DFT results

[DFT-HSE06] SnGaF5 (space group C2/c), tin-site bismuth, 1 in 4: calculated widest gap in the density of states around E_F = 2.134 eV, calculated ε(lowest unoccupied) − ε(highest occupied) = 1.439 eV, net spin magnetic moment per cell = 1 μ_B, maximum atom-resolved spin moment = 0.178 μ_B
[DSH] ordered Ge0.375Si0.625 (space group I-42m): calculated widest gap in the density of states around E_F = 1.047 eV, calculated ε(lowest unoccupied) − ε(highest occupied) = 1.047 eV